DFT results

| Compound | Space group | System | measured | Functional | Result |
|---|---|---|---|---|---|
| LuOs3B2 | P6/mmm | - | - | r²SCAN | volumetric mass density 16.20 g/cm^3; energy above the convex hull of competing phases 89 meV atom⁻¹; cohesion energy 7.21 eV per atom; N(EF) 0.45 per eV per atom |
| Y5Ga2Sb | I4/mcm | - | - | r²SCAN | volumetric mass density 5.53 g/cm^3; energy above the convex hull of competing phases 11 meV atom⁻¹; cohesion energy 4.38 eV per atom; N(EF) 0.74 per eV per atom |
| Ba6Ga7O16 | I-43d | - | - | r²SCAN | volumetric mass density 4.70 g/cm^3; energy above the convex hull of competing phases 61 meV atom⁻¹; cohesion energy 5.14 eV per atom; N(EF) 0.08 per eV per atom |
| ScAsS | Pnma | - | - | r2SCAN+rVV10 | volumetric mass density 4.67 g/cm^3; energy above the convex hull of competing phases 27 meV atom⁻¹; cohesion energy 5.01 eV per atom; N(EF) 0.01 per eV per atom |
| NaSrAs | P-62m | - | - | r²SCAN | volumetric mass density 3.81 g/cm^3; energy above the convex hull of competing phases -75 meV atom⁻¹; cohesion energy 2.98 eV per atom |
| Cd8Si8CSb15 | C2 | - | - | HSEsol | volumetric mass density 5.53 g/cm^3; energy above the convex hull of competing phases 158 meV atom⁻¹ |
| TaCu63 | Fm-3m | - | - | r²SCAN | volumetric mass density 9.38 g/cm^3; energy above the convex hull of competing phases 22 meV atom⁻¹; cohesion energy 3.94 eV per atom; N(EF) 0.39 per eV per atom |
| Ca16IrSi7O32 | Cm | - | - | r²SCAN | volumetric mass density 3.30 g/cm^3; energy above the convex hull of competing phases 45 meV atom⁻¹; cohesion energy 6.08 eV per atom |
| Sr16MnV7O32 | C2/m | - | - | r2SCAN+U | volumetric mass density 5.21 g/cm^3; energy above the convex hull of competing phases 9 meV atom⁻¹ |
| GaSbTe2 | R3m | - | - | r2SCAN+rVV10 | volumetric mass density 5.96 g/cm^3; energy above the convex hull of competing phases 199 meV atom⁻¹; cohesion energy 2.78 eV per atom; N(EF) 0.01 per eV per atom |
| KGe3Te4 | Cmmm | - | - | r2SCAN+rVV10 | volumetric mass density 5.59 g/cm^3; energy above the convex hull of competing phases 154 meV atom⁻¹; cohesion energy 3.06 eV per atom; N(EF) 0.43 per eV per atom |
| ZnInAsSe | I212121 | - | - | r²SCAN | volumetric mass density 5.40 g/cm^3; energy above the convex hull of competing phases 54 meV atom⁻¹; cohesion energy 2.88 eV per atom |
| YUPt6 | P4/mmm | - | - | r²SCAN | volumetric mass density 17.78 g/cm^3; energy above the convex hull of competing phases -8 meV atom⁻¹; cohesion energy 6.45 eV per atom; N(EF) 0.62 per eV per atom |
| Dy2AlS | Cmcm | - | - | r²SCAN | volumetric mass density 7.00 g/cm^3; energy above the convex hull of competing phases 8 meV atom⁻¹; N(EF) 0.43 per eV per atom |
| CaCu4Al6 | P-6m2 | - | - | r²SCAN | volumetric mass density 4.44 g/cm^3; energy above the convex hull of competing phases 21 meV atom⁻¹; cohesion energy 3.86 eV per atom; N(EF) 0.27 per eV per atom |
| Li2Zn2TeO6 | C2/m | - | - | r²SCAN | volumetric mass density 5.27 g/cm^3; energy above the convex hull of competing phases 51 meV atom⁻¹; cohesion energy 3.95 eV per atom |
| DyBi3O6 | R-3 | - | - | r²SCAN | volumetric mass density 8.51 g/cm^3; energy above the convex hull of competing phases 73 meV atom⁻¹ |
| Zn3Al2SeS5 | R3 | - | - | r²SCAN | volumetric mass density 3.48 g/cm^3; energy above the convex hull of competing phases 28 meV atom⁻¹; cohesion energy 3.69 eV per atom |
| Ho3ZnN | Pnma | - | - | r²SCAN | volumetric mass density 9.26 g/cm^3; energy above the convex hull of competing phases -28 meV atom⁻¹; N(EF) 0.10 per eV per atom |
| Zr5AuSb3 | P63/mcm | no spin | - | r²SCAN | volumetric mass density 8.72 g/cm^3; cohesion energy 5.20 eV per atom; N(EF) 0.401 per eV per atom |
| NH4GaF4 | I4/mcm | - | - | r2SCAN+rVV10 | volumetric mass density 3.15 g/cm^3; energy above the convex hull of competing phases 26 meV atom⁻¹; cohesion energy 3.82 eV per atom |
| CdI2-type RhTe2 | - | - | density = 8.26 g/cm³ (X-ray density) | r²SCAN | volumetric mass density 8.02 g/cm^3; energy above the convex hull of competing phases 35 meV atom⁻¹; cohesion energy 3.76 eV per atom; N(EF) 0.54 per eV per atom |
| pyrochlore Sm2Sn2O7 | - | - | - | r²SCAN | volumetric mass density 7.41 g/cm^3; energy above the convex hull of competing phases -110 meV atom⁻¹ |
| NaNi6Ge4 | P-6m2 | - | - | r²SCAN | volumetric mass density 7.59 g/cm^3; energy above the convex hull of competing phases 8 meV atom⁻¹; cohesion energy 4.30 eV per atom; N(EF) 0.36 per eV per atom |
| cubic Ti2C | - | - | - | r2SCAN+rVV10 | volumetric mass density 4.50 g/cm^3; energy above the convex hull of competing phases 8 meV atom⁻¹; cohesion energy 6.61 eV per atom; N(EF) 0.38 per eV per atom |
| Pr2Rh3Si | R-3m | - | - | r²SCAN | volumetric mass density 9.33 g/cm^3; energy above the convex hull of competing phases 58 meV atom⁻¹; N(EF) 0.50 per eV per atom |
| AgIn5Te8 | P-42m | - | - | r2SCAN+rVV10 | volumetric mass density 5.76 g/cm^3; energy above the convex hull of competing phases -4 meV atom⁻¹; cohesion energy 2.98 eV per atom |
| Ca2Pd4Al3 | Cmce | - | - | r2SCAN+rVV10 | volumetric mass density 6.07 g/cm^3; energy above the convex hull of competing phases 11 meV atom⁻¹; cohesion energy 4.54 eV per atom; N(EF) 0.38 per eV per atom |
| chalcopyrite BeSnAs2 | I-42d | - | - | rev-vdW-DF2 | volumetric mass density 5.15 g/cm^3; energy above the convex hull of competing phases -53 meV atom⁻¹ |
| Ni4Nb2O9 | Pbcn | - | - | r²SCAN | volumetric mass density 5.96 g/cm^3; energy above the convex hull of competing phases 10 meV atom⁻¹; cohesion energy 5.79 eV per atom |
| Y7RhZr8N16 | P-1 | - | - | GGA-PBEsol | volumetric mass density 6.85 g/cm^3; energy above the convex hull of competing phases 66 meV atom⁻¹; N(EF) 0.29 per eV per atom |
| ordered ZnSe0.5S0.5 | P-4m2 | - | - | r²SCAN | volumetric mass density 4.76 g/cm^3; energy above the convex hull of competing phases 10 meV atom⁻¹; cohesion energy 3.00 eV per atom |